[AFQMC on the volume (with the RPA's size correction)] Ba2SrTeO6 [#12]: auxiliary-field QMC bulk modulus B = 108.7 GPa, volume from auxiliary-field quantum Monte Carlo = 15.75 A^3/atom, relative AFQMC correction to the equilibrium volume = -1.0 %